Computed values

* one tin atom on an unsupported 1H-NbS2 monolayer with a pair of sulfur vacancies stacked directly above one another in the two faces, at its adsorption site: rev-vdW-DF2 q_Bader(Sn) 0.60 e, Hirshfeld spin moment of Sn 0.00 μB, total magnetisation 0 μB, r_min(Sn–Nb) 3.02 angstrom
* cassiterite (SnO2), Rh incorporated on the Sn sublattice, charge -1, atom: Sn with 6 O at 2.04 to 2.09 Å, 3.2 Å from the defect: r2SCAN ground-state Bader charge of Sn 2.56 e, Bader charge difference Δq of Sn (defective minus pristine crystal) -0.02 e
* additional tin atom in the amorphous AlN matrix, charge state +1, averaged over the lowest-energy site in each cell: r2SCAN (remark: a learned potential made the glass) q_Bader(Sn) 0.44 e, total magnetisation 1 μB
* monoclinic HfO2 (P21/c), Sn on Hf's site next to interstitial O, charge 0, on the O site with 3 Hf at 2.04 to 2.14 Å, atom: Sn with 7 O at 2.04 to 2.23 Å, part of the defect: r2SCAN ground-state Bader charge of Sn 2.56 e